First-principles data

formula, system, functional, remark, initial-state O 1s binding-energy shift (relative to its element's mean in the defect-free film) [eV], initial-state O 1s binding-energy shift (relative to the same atom without the defect) [eV]
low-density a-InGaZnO4 (ρ = 5.53 g/cm³), "O atom (neighbours Ga at 1.88 Å (which has 4 O), Zn at 2.00 Å (4 O), In at 2.15 Å (6 O); 3.93 Å from the defect) at an O vacancy holding two H (charge 0; as two H on metals; the missing O was bonded to 1 Ga and 2 Zn; nearest metals Zn at 1.7 Å, Ga at 2.2 Å, Zn at 2.6 Å, Zn at 3.3 Å and Ga at 3.7 Å)", DFT (r2SCAN), not checked against measurements; a learned potential made the glass; includes a lasting rearrangement of the glass; with the core hole its sign may differ, -0.31, -0.70